{"formula": "Br + Os system (two neutral atoms in free space)", "case": "vs. E_cm, classical scattering on the repulsive part of V(r), lowest state found", "xc": "scalar-relativistic CCSD(T)", "remark": "not checked against measurements", "MTCS at 100 eV [Å²]": 4.86, "MTCS at 300 eV [Å²]": 3.18, "MTCS at 1000 eV [Å²]": 1.80, "MTCS at 3000 eV [Å²]": 0.997}
{"formula": "Na + Mg system (two neutral atoms in free space)", "case": "vs. E_cm, classical scattering on the repulsive part of V(r), lowest state found", "xc": "scalar-relativistic PBE0", "remark": "not checked against measurements", "MTCS at 100 eV [Å²]": 2.31, "MTCS at 300 eV [Å²]": 1.26, "MTCS at 1000 eV [Å²]": 0.498, "MTCS at 3000 eV [Å²]": 0.199}
{"formula": "isolated neutral N–N atom pair", "case": "vs. E_cm, classical scattering on the repulsive part of V(r), lowest state found", "xc": "scalar-relativistic Hartree-Fock", "remark": "not checked against measurements", "MTCS at 100 eV [Å²]": 1.13, "MTCS at 300 eV [Å²]": 0.637, "MTCS at 1000 eV [Å²]": 0.236, "MTCS at 3000 eV [Å²]": 0.0777}
{"formula": "isolated neutral P–P atom pair", "case": "vs. E_cm, classical scattering on the repulsive part of V(r), lowest state found", "xc": "scalar-relativistic PBE0", "remark": "not checked against measurements", "MTCS at 100 eV [Å²]": 3.01, "MTCS at 300 eV [Å²]": 1.60, "MTCS at 1000 eV [Å²]": 0.727, "MTCS at 3000 eV [Å²]": 0.298}
{"formula": "Lu + Ir system (two neutral atoms in free space)", "case": "vs. E_cm, classical scattering on the repulsive part of V(r), lowest state found", "xc": "scalar-relativistic PBE0", "remark": "not checked against measurements", "MTCS at 100 eV [Å²]": 4.99, "MTCS at 300 eV [Å²]": 3.44, "MTCS at 1000 eV [Å²]": 2.12, "MTCS at 3000 eV [Å²]": 1.26}
{"formula": "Sn + Xe system (two neutral atoms in free space)", "case": "vs. E_cm, classical scattering on the repulsive part of V(r), lowest state found", "xc": "scalar-relativistic Hartree-Fock", "remark": "not checked against measurements", "MTCS at 100 eV [Å²]": 6.15, "MTCS at 300 eV [Å²]": 3.82, "MTCS at 1000 eV [Å²]": 2.16, "MTCS at 3000 eV [Å²]": 1.14}
{"formula": "Mg + Os system (two neutral atoms in free space)", "case": "vs. E_cm, classical scattering on the repulsive part of V(r), lowest state found", "xc": "scalar-relativistic PBE0", "remark": "not checked against measurements", "MTCS at 100 eV [Å²]": 3.76, "MTCS at 300 eV [Å²]": 2.29, "MTCS at 1000 eV [Å²]": 1.18, "MTCS at 3000 eV [Å²]": 0.592}
{"formula": "an isolated pair of neutral Li and Xe atoms", "case": "lowest electronic state found, classical scattering by the repulsive part of the potential, by centre-of-mass energy", "xc": "scalar-relativistic PBE0", "remark": "not checked against measurements", "MTCS at 100 eV [Å²]": 2.52, "MTCS at 300 eV [Å²]": 1.27, "MTCS at 1000 eV [Å²]": 0.522, "MTCS at 3000 eV [Å²]": 0.206}
{"formula": "Be + Na system (two neutral atoms in free space)", "case": "vs. E_cm, classical scattering on the repulsive part of V(r), lowest state found", "xc": "scalar-relativistic ωB97M-V", "remark": "not checked against measurements", "MTCS at 100 eV [Å²]": 1.35, "MTCS at 300 eV [Å²]": 0.656, "MTCS at 1000 eV [Å²]": 0.222, "MTCS at 3000 eV [Å²]": 0.0695}
{"formula": "Ru + Pd system (two neutral atoms in free space)", "case": "vs. E_cm, classical scattering on the repulsive part of V(r), lowest state found", "xc": "scalar-relativistic PBE0", "remark": "not checked against measurements", "MTCS at 100 eV [Å²]": 4.64, "MTCS at 300 eV [Å²]": 3.06, "MTCS at 1000 eV [Å²]": 1.81, "MTCS at 3000 eV [Å²]": 0.992}
{"formula": "K + Ru system (two neutral atoms in free space)", "case": "vs. E_cm, classical scattering on the repulsive part of V(r), lowest state found", "xc": "scalar-relativistic r2SCAN", "remark": "not checked against measurements", "MTCS at 100 eV [Å²]": 3.86, "MTCS at 300 eV [Å²]": 2.40, "MTCS at 1000 eV [Å²]": 1.30, "MTCS at 3000 eV [Å²]": 0.638}
{"formula": "Ne + Ir system (two neutral atoms in free space)", "case": "vs. E_cm, classical scattering on the repulsive part of V(r), lowest state found", "xc": "scalar-relativistic MP2", "remark": "not checked against measurements; less sure, as one determinant describes the pair poorly", "MTCS at 100 eV [Å²]": 3.37, "MTCS at 300 eV [Å²]": 2.04, "MTCS at 1000 eV [Å²]": 1.06, "MTCS at 3000 eV [Å²]": 0.532}
{"formula": "Li + Hg system (two neutral atoms in free space)", "case": "vs. E_cm, classical scattering on the repulsive part of V(r), lowest state found", "xc": "scalar-relativistic PBE0", "remark": "not checked against measurements", "MTCS at 100 eV [Å²]": 2.34, "MTCS at 300 eV [Å²]": 1.24, "MTCS at 1000 eV [Å²]": 0.553, "MTCS at 3000 eV [Å²]": 0.234}
{"formula": "Ba + Ir system (two neutral atoms in free space)", "case": "vs. E_cm, classical scattering on the repulsive part of V(r), lowest state found", "xc": "scalar-relativistic MP2", "remark": "not checked against measurements; far from CCSD(T), as second order isn't enough", "MTCS at 100 eV [Å²]": 5.55, "MTCS at 300 eV [Å²]": 3.80}
{"formula": "an isolated pair of neutral Al and Ti atoms", "case": "lowest electronic state found, classical scattering by the repulsive part of the potential, by centre-of-mass energy", "xc": "scalar-relativistic r2SCAN", "remark": "not checked against measurements", "MTCS at 100 eV [Å²]": 3.16, "MTCS at 300 eV [Å²]": 1.75, "MTCS at 1000 eV [Å²]": 0.766, "MTCS at 3000 eV [Å²]": 0.340}
{"formula": "isolated neutral Au–Au atom pair", "case": "vs. E_cm, classical scattering on the repulsive part of V(r), lowest state found", "xc": "scalar-relativistic PBE0", "remark": "not checked against measurements", "MTCS at 100 eV [Å²]": 5.95, "MTCS at 300 eV [Å²]": 3.97, "MTCS at 1000 eV [Å²]": 2.34, "MTCS at 3000 eV [Å²]": 1.36}
{"formula": "Rh + Lu system (two neutral atoms in free space)", "case": "vs. E_cm, classical scattering on the repulsive part of V(r), lowest state found", "xc": "scalar-relativistic LDA", "remark": "not checked against measurements", "MTCS at 100 eV [Å²]": 4.58, "MTCS at 300 eV [Å²]": 3.13, "MTCS at 1000 eV [Å²]": 1.88, "MTCS at 3000 eV [Å²]": 1.07}
{"formula": "Ne + Cr system (two neutral atoms in free space)", "case": "vs. E_cm, classical scattering on the repulsive part of V(r), lowest state found", "xc": "scalar-relativistic ωB97M-V", "remark": "not checked against measurements", "MTCS at 100 eV [Å²]": 2.58, "MTCS at 300 eV [Å²]": 1.37, "MTCS at 1000 eV [Å²]": 0.655, "MTCS at 3000 eV [Å²]": 0.290}
{"formula": "Ag + Re system (two neutral atoms in free space)", "case": "vs. E_cm, classical scattering on the repulsive part of V(r), lowest state found", "xc": "scalar-relativistic PBE0", "remark": "not checked against measurements", "MTCS at 100 eV [Å²]": 5.18, "MTCS at 300 eV [Å²]": 3.40, "MTCS at 1000 eV [Å²]": 2.01, "MTCS at 3000 eV [Å²]": 1.14}
{"formula": "B + Sb system (two neutral atoms in free space)", "case": "vs. E_cm, classical scattering on the repulsive part of V(r), lowest state found", "xc": "scalar-relativistic CCSD(T)", "remark": "not checked against measurements", "MTCS at 100 eV [Å²]": 2.67, "MTCS at 300 eV [Å²]": 1.49, "MTCS at 1000 eV [Å²]": 0.695, "MTCS at 3000 eV [Å²]": 0.294}
{"formula": "an isolated pair of neutral Mg and Pd atoms", "case": "lowest electronic state found, classical scattering by the repulsive part of the potential, by centre-of-mass energy", "xc": "scalar-relativistic MP2", "remark": "not checked against measurements; less sure, as one determinant describes the pair poorly", "MTCS at 1000 eV [Å²]": 1.06, "MTCS at 3000 eV [Å²]": 0.503}
{"formula": "Be + Ti system (two neutral atoms in free space)", "case": "vs. E_cm, classical scattering on the repulsive part of V(r), lowest state found", "xc": "scalar-relativistic MP2", "remark": "not checked against measurements", "MTCS at 100 eV [Å²]": 1.76, "MTCS at 300 eV [Å²]": 0.901, "MTCS at 1000 eV [Å²]": 0.359, "MTCS at 3000 eV [Å²]": 0.135}
{"formula": "Al + Te system (two neutral atoms in free space)", "case": "vs. E_cm, classical scattering on the repulsive part of V(r), lowest state found", "xc": "scalar-relativistic r2SCAN", "remark": "not checked against measurements", "MTCS at 100 eV [Å²]": 4.00, "MTCS at 300 eV [Å²]": 2.37, "MTCS at 1000 eV [Å²]": 1.21, "MTCS at 3000 eV [Å²]": 0.572}
{"formula": "an isolated pair of neutral Sc and Cr atoms", "case": "lowest electronic state found, classical scattering by the repulsive part of the potential, by centre-of-mass energy", "xc": "scalar-relativistic CCSD(T)", "remark": "not checked against measurements; less sure, as one determinant describes the pair poorly", "MTCS at 100 eV [Å²]": 3.00, "MTCS at 300 eV [Å²]": 1.81, "MTCS at 1000 eV [Å²]": 0.975, "MTCS at 3000 eV [Å²]": 0.467}
{"formula": "As + Ru system (two neutral atoms in free space)", "case": "vs. E_cm, classical scattering on the repulsive part of V(r), lowest state found", "xc": "scalar-relativistic r2SCAN", "remark": "not checked against measurements", "MTCS at 100 eV [Å²]": 4.38, "MTCS at 300 eV [Å²]": 2.82, "MTCS at 1000 eV [Å²]": 1.52, "MTCS at 3000 eV [Å²]": 0.816}
{"formula": "Na + Ge system (two neutral atoms in free space)", "case": "vs. E_cm, classical scattering on the repulsive part of V(r), lowest state found", "xc": "scalar-relativistic MP2", "remark": "not checked against measurements", "MTCS at 100 eV [Å²]": 2.87, "MTCS at 300 eV [Å²]": 1.70, "MTCS at 1000 eV [Å²]": 0.817, "MTCS at 3000 eV [Å²]": 0.372}
{"formula": "an isolated pair of neutral N and Tl atoms", "case": "lowest electronic state found, classical scattering by the repulsive part of the potential, by centre-of-mass energy", "xc": "scalar-relativistic r2SCAN", "remark": "not checked against measurements", "MTCS at 100 eV [Å²]": 3.06, "MTCS at 300 eV [Å²]": 1.84, "MTCS at 1000 eV [Å²]": 0.941, "MTCS at 3000 eV [Å²]": 0.447}
{"formula": "Fe + Ni system (two neutral atoms in free space)", "case": "vs. E_cm, classical scattering on the repulsive part of V(r), lowest state found", "xc": "scalar-relativistic CCSD(T)", "remark": "not checked against measurements; less sure, as one determinant describes the pair poorly", "MTCS at 100 eV [Å²]": 3.10, "MTCS at 300 eV [Å²]": 1.93, "MTCS at 1000 eV [Å²]": 1.05, "MTCS at 3000 eV [Å²]": 0.558}
{"formula": "an isolated pair of neutral As and La atoms", "case": "lowest electronic state found, classical scattering by the repulsive part of the potential, by centre-of-mass energy", "xc": "scalar-relativistic LDA", "remark": "not checked against measurements", "MTCS at 100 eV [Å²]": 5.13, "MTCS at 300 eV [Å²]": 3.18, "MTCS at 1000 eV [Å²]": 1.74, "MTCS at 3000 eV [Å²]": 0.918}
{"formula": "Pd + Cs system (two neutral atoms in free space)", "case": "vs. E_cm, classical scattering on the repulsive part of V(r), lowest state found", "xc": "scalar-relativistic ωB97M-V", "remark": "not checked against measurements", "MTCS at 100 eV [Å²]": 5.33, "MTCS at 300 eV [Å²]": 3.55, "MTCS at 1000 eV [Å²]": 2.03, "MTCS at 3000 eV [Å²]": 1.10}
{"formula": "Zr + Re system (two neutral atoms in free space)", "case": "vs. E_cm, classical scattering on the repulsive part of V(r), lowest state found", "xc": "scalar-relativistic PBE0", "remark": "not checked against measurements", "MTCS at 100 eV [Å²]": 4.70, "MTCS at 300 eV [Å²]": 3.20, "MTCS at 1000 eV [Å²]": 1.90, "MTCS at 3000 eV [Å²]": 1.06}
{"formula": "Na + Rb system (two neutral atoms in free space)", "case": "vs. E_cm, classical scattering on the repulsive part of V(r), lowest state found", "xc": "scalar-relativistic ωB97M-V", "remark": "not checked against measurements", "MTCS at 100 eV [Å²]": 3.43, "MTCS at 300 eV [Å²]": 1.88, "MTCS at 1000 eV [Å²]": 0.925, "MTCS at 3000 eV [Å²]": 0.416}